compound, space group, method, remark, energy of mixing from Ba5Se4Te and Ba5S4Te in the I4/m structure [meV/atom]
ordered BaSe₀.₄S₀.₄Te₀.₂, #8, PBE0, doubtful: it includes the strain energy of another functional's geometry, 3.558
ordered BaSe₀.₆S₀.₂Te₀.₂, #8, HSE06, -, 2.129